Simulation summary

Calculations on cubic Be4Se3O [P-43m, no. 215] (keeping the Be4S3O lattice) with HSE06 yield a calculated band gap of 2.33 eV.